{"formula": "CrMnCoO4", "sg": "P4_122", "case": "evaluated at temperature T = 300 K", "xc": "r²SCAN+U", "frequency below which heat is carried (50%) [cm-1]": 78, "frequency below which heat is carried (90%) [cm-1]": 143}